DFT results

The (10-11) facet of CsNiI3 (P63/mmc) (terminated by half a plane of I over Ni, from the bulk band edges) was studied in HSE06, where its electron affinity equals 4.28 eV.
Within HSE06, the (100) facet of Bi2AsS2 (C2/m) (terminated by Bi over S and As, from the bulk band edges) is found to have an electron affinity of 4.34 eV.
Within HSE06, the (001) facet of ScVO3 (Pnma) (terminated by 2 O over O, from the bulk band edges) is found to have an electron affinity of 2.65 eV.
Within r²SCAN, the (100) facet of Sr2BN2F (Pnma) (terminated by Sr over F, from the bulk band edges) is found to have an electron affinity of -0.05 eV.